Simulation summary

compound & space group & case & method & remark & CQ(¹⁴N) [MHz] & site spin magnetisation (Voronoi-cell integration) [electrons] \\
\hline
gallium(III) nitride & - & Li-on-Ga substitution neighboring a Fe-on-Ga substitution, charge +1, spin 3, about Cs symmetry, nucleus: N with 3 Ga at 1.95 to 1.96 Å and 1 Li at 2.20 Å, 3.85 Å from the atom with the most spin, mean of 2 alike & r2SCAN on HSE06 geometries & may be spin-contaminated & 3.31 & 0.652 \\
wurtzite AlN & P63mc & Au on Al's site, charge 0, spin 1, about C1 symmetry, nucleus: N with 3 Al at 1.87 to 1.88 Å and 1 Au at 2.17 Å, 2.17 Å from the atom with the most spin & r2SCAN on HSE06 geometries & - & 3.71 & 0.354 \\
β-silicon nitride & - & Ir-on-Si substitution, charge -1, spin 1, about Cs symmetry, nucleus: N with 2 Si at 1.66 to 1.67 Å and 1 Ir at 1.94 Å, 1.94 Å from the atom with the most spin & r2SCAN on HSE06 geometries & the ground state is unsure & -1.58 & 0.216 \\
Si2N2O & Cmc21 & Bi on Si's site, charge -2, spin 1/2, about C1 symmetry, nucleus: N with 2 Si at 1.67 to 1.68 Å and 1 Bi at 2.24 Å, 2.24 Å from the atom with the most spin & r2SCAN on HSE06 geometries & this charge is never the stable one & -2.24 & 0.043 \\
theta-Al2O3 & C2/m & Hf on Al's site next to N on O's site, charge -1, spin 1/2, on the Al site with 6 O at a mean 1.93 Å and the O site with 4 Al at a mean 1.93 Å, about Cs symmetry, nucleus: N with 3 Al at 1.80 to 1.95 Å and 1 Hf at 2.02 Å, part of the defect, 2.02 Å from the atom with the most spin & r2SCAN on HSE06 geometries & - & -1.40 & 0.000 \\
c-boron nitride & - & Co-on-B substitution, charge -1, spin 3/2, about Td symmetry, nucleus: N with 4 B at 1.54 to 1.57 Å, 3.98 Å from the atom with the most spin, mean of 12 alike & r2SCAN on HSE06 geometries & - & -0.47 & 0.008 \\